First-principles data

With rev-vdW-DF2, we obtain for F on S's site in free-standing monolayer 2H-MoS2 (remark: a lower bound, as the guest's own compounds aren't counted; not checked against measurements) an E_form of the neutral defect, Mo-rich, F reference: F2 gas of -1.74 eV and an E_form of the neutral defect, S-rich, F reference: F2 gas of -0.40 eV.

Calculations on the cross-layer O_SeV_Se complex in suspended monolayer 2H-WSe2 with r2SCAN+rVV10 (remark: not checked against measurements) yield a formation energy of the neutral defect relative to gas-phase O2 and solid Se of 0.96 eV.

With r2SCAN+rVV10, we obtain for Se_S defect in a free-standing 2H-WS2 monolayer (remark: not checked against measurements) an E_f^0 referenced to solid selenium and α-sulfur of 0.46 eV.